[r²SCAN+rVV10 shifted to the HSE06 gap] Cs2NaYbBr6 double perovskite: static index of refraction (electronic only) = 1.74, electronic contribution to the dielectric constant = 3.03, index of refraction at 589 nm = 1.82, lowest photon energy with direct absorption coefficient α_dir ≥ 1 μm⁻¹ = 2.63 eV, computed energy difference ΔE (absorption onset minus band gap) = 0.01 eV, lowest photon energy with direct absorption coefficient α_dir ≥ 10 μm⁻¹ = 2.88 eV
[r²SCAN+rVV10 shifted to the HSE06 gap] Fr4CmO4 (C2/m, monoclinic): static index of refraction (electronic only) = 2.07, electronic contribution to the dielectric constant = 4.29, index of refraction at 589 nm = 2.14, long-wavelength birefringence = 0.299, Δn(589 nm) = 0.430, lowest photon energy with direct absorption coefficient α_dir ≥ 1 μm⁻¹ = 1.93 eV
[r²SCAN+rVV10 shifted to the HSE06 gap] SmBi3S6 (P2_1/m, monoclinic): static index of refraction (electronic only) = 3.11, electronic contribution to the dielectric constant = 9.68, index of refraction at 589 nm = 3.59, long-wavelength birefringence = 0.048, Δn(589 nm) = 0.103, lowest photon energy with direct absorption coefficient α_dir ≥ 1 μm⁻¹ = 2.16 eV
[r²SCAN shifted to the HSE06 gap] KBiCd2F8 (Pmmm, orthorhombic): static index of refraction (electronic only) = 1.63, electronic contribution to the dielectric constant = 2.67, index of refraction at 589 nm = 1.65, long-wavelength birefringence = 0.017, Δn(589 nm) = 0.018, reciprocal dispersive power = 47